First-principles data

Al$_3$Ni$_2$ [P$\bar{3}$m1], vacancy-assisted Cr migration, Ni-site substitutional–vacancy pair, vacancy also on the Ni site / PBEsol on r²SCAN geometries (remark: the same calculation in r2SCAN missed its lab check; an upper bound) / activation energy of diffusion at a fixed vacancy concentration: 2.01 eV
RuSi [Pm$\bar{3}$m], vacancy-assisted Fe migration, Ru-site substitutional–vacancy pair, vacancy also on the Ru site / r²SCAN (remark: this method missed its lab check; an upper bound) / activation energy of diffusion at a fixed vacancy concentration: 3.88 eV
ZrN [Fm$\bar{3}$m], vacancy-assisted Ca migration, Zr-site substitutional–vacancy pair, vacancy also on the Zr site / RPBE on r²SCAN geometries (remark: the same calculation in r2SCAN missed its lab check) / activation energy of diffusion at a fixed vacancy concentration: 4.12 eV
TaN [P$\bar{6}$2m], vacancy-assisted Sn migration, Ta-site substitutional–vacancy pair, vacancy also on the Ta site / RPBE on r²SCAN geometries (remark: the same calculation in r2SCAN missed its lab check; may not be converged with the cell's size) / activation energy of diffusion at a fixed vacancy concentration: 4.58 eV
IrSi [Pnma], vacancy-assisted Cu migration, Si sublattice, paired with V_Si, lattice parameters b < a < c / PBEsol on r²SCAN geometries (remark: the same calculation in r2SCAN missed its lab check) / activation energy of diffusion at a fixed vacancy concentration: 0.54 eV
NbN [P$\bar{6}$m2], vacancy-assisted Ag migration, N-site substitutional–vacancy pair, vacancy also on the N site / RPBE on r²SCAN geometries (remark: the same calculation in r2SCAN missed its lab check; an upper bound) / activation energy of diffusion at a fixed vacancy concentration: 2.00 eV
NbSi$_2$ [P6$_2$22], vacancy-assisted Ga migration, Si-site substitutional–vacancy pair, vacancy also on the Si site / optB86b-vdW on r²SCAN geometries (remark: the same calculation in r2SCAN missed its lab check) / activation energy of diffusion at a fixed vacancy concentration: 0.70 eV
HfC [Fm$\bar{3}$m], vacancy-assisted Cd migration, C-site substitutional–vacancy pair, vacancy also on the C site / PBEsol on r²SCAN geometries (remark: the same calculation in r2SCAN missed its lab check) / activation energy of diffusion at a fixed vacancy concentration: 3.55 eV
WC [P$\bar{6}$m2], vacancy-assisted Y migration, W-site substitutional–vacancy pair, vacancy also on the W site / r²SCAN (remark: this method missed its lab check; may not be converged with the cell's size) / activation energy of diffusion at a fixed vacancy concentration: 2.79 eV
IrO$_2$ [P4$_2$/mnm], vacancy-assisted Hf migration, Ir-site substitutional–vacancy pair, vacancy also on the Ir site / RPBE on r²SCAN geometries (remark: the same calculation in r2SCAN missed its lab check; a structure wasn't relaxed in its final electronic state) / activation energy of diffusion at a fixed vacancy concentration: 4.06 eV
Al$_2$Pt [Fm$\bar{3}$m], vacancy-assisted Fe migration, Al-site substitutional–vacancy pair, vacancy also on the Al site / r²SCAN (remark: this method missed its lab check) / activation energy of diffusion at a fixed vacancy concentration: 1.00 eV
ZrB$_2$ [P6/mmm], vacancy-assisted Pd migration, Zr-site substitutional–vacancy pair, vacancy also on the Zr site / PBEsol on r²SCAN geometries (remark: the same calculation in r2SCAN missed its lab check; may not be converged with the cell's size) / activation energy of diffusion at a fixed vacancy concentration: 4.37 eV
AlSc [Pm$\bar{3}$m], vacancy-assisted Y migration, initial configuration Y on Al site plus V(Al), ground-state pair has Y shifted to the Sc site / optB86b-vdW on r²SCAN geometries (remark: the same calculation in r2SCAN missed its lab check; the whole cell distorts, so it may depend on the cell's size; an upper bound) / activation energy of diffusion at a fixed vacancy concentration: 2.32 eV
NbC [Fm-3m], Ca migration by the vacancy mechanism, on Nb's site, paired with a vacancy of Nb / optB86b-vdW on r²SCAN geometries (remark: the same calculation in r2SCAN missed its lab check) / activation energy of diffusion at a fixed vacancy concentration: 5.19 eV
Mo$_2$C [Pbcn], vacancy-assisted Hf migration, substituting for Mo, with an Mo vacancy partner, cell setting a < c < b / r²SCAN (remark: this method missed its lab check) / activation energy of diffusion at a fixed vacancy concentration: 2.55 eV
MoN [Pnma], Rh migration by the vacancy mechanism, on Mo's site, paired with a vacancy of Mo, axes b < c < a / r²SCAN (remark: this method missed its lab check; the perfect host can distort, which makes this less sure) / activation energy of diffusion at a fixed vacancy concentration: 2.15 eV
AlTi$_2$N [P6$_3$/mmc], vacancy-assisted Re migration, Al-site substitutional–vacancy pair, vacancy also on the Al site / PBEsol on r²SCAN geometries (remark: the same calculation in r2SCAN missed its lab check) / activation energy of diffusion at a fixed vacancy concentration: 1.07 eV
Ti$_3$SiC$_2$ [P6$_3$/mmc], vacancy-assisted Zr migration, Si-site substitutional–vacancy pair, vacancy also on the Si site / RPBE on r²SCAN geometries (remark: the same calculation in r2SCAN missed its lab check) / activation energy of diffusion at a fixed vacancy concentration: 1.04 eV
Ru2Al3 [I4/mmm], Li migration by the vacancy mechanism, on Al's site, paired with a vacancy of Al / PBEsol on r²SCAN geometries (remark: the same calculation in r2SCAN missed its lab check; an upper bound) / activation energy of diffusion at a fixed vacancy concentration: 0.89 eV
NiAl [Pm-3m], Bi migration by the vacancy mechanism, on Al's site, paired with a vacancy of Al / r²SCAN (remark: this method missed its lab check; an upper bound) / activation energy of diffusion at a fixed vacancy concentration: 1.59 eV
NbB$_2$ [P6/mmm], vacancy-assisted Ti migration, Nb-site substitutional–vacancy pair, vacancy also on the Nb site / optB86b-vdW on r²SCAN geometries (remark: the same calculation in r2SCAN missed its lab check) / activation energy of diffusion at a fixed vacancy concentration: 6.04 eV
WSi$_2$ [I4/mmm], vacancy-assisted Ca migration, Si-site substitutional–vacancy pair, vacancy also on the Si site / PBEsol on r²SCAN geometries (remark: the same calculation in r2SCAN missed its lab check; may not be converged with the cell's size) / activation energy of diffusion at a fixed vacancy concentration: 0.49 eV
ZrSi$_2$ [Cmcm], vacancy-assisted Re migration, substitutional on the Zr site, bound to V_Zr, lattice parameters c < a < b / r²SCAN (remark: this method missed its lab check; an upper bound) / activation energy of diffusion at a fixed vacancy concentration: 3.59 eV
Ni$_3$Si [Pm$\bar{3}$m], vacancy-assisted Rh migration, Ni-site substitutional–vacancy pair, vacancy also on the Ni site / PBEsol on r²SCAN geometries (remark: the same calculation in r2SCAN missed its lab check; an upper bound) / activation energy of diffusion at a fixed vacancy concentration: 1.12 eV